At the HSE06 on r2SCAN+rVV10 geometries level, an α-PbO2-type TiO2 supercell (8 formula units) containing 2 Sn on the Ti sublattice (one quasi-random cell, stress-free, space group Pc) (remark: not checked against measurements; the α-PbO2-type cell's phonons weren't tested) shows a calculated VBM–CBM gap of 4.31 eV.
At the HSE06 level, Al-doped monoclinic Hf0.5Zr0.5O2 (P21/c) with Al on 12.5% of cation sites and charge-compensating vacancies on 3.12% of O sites (stress-free, one quasi-random Hf14Zr14Al4O62 cell) (remark: not checked against measurements) shows a calculated VBM–CBM gap (counting any defect levels) of 5.47 eV.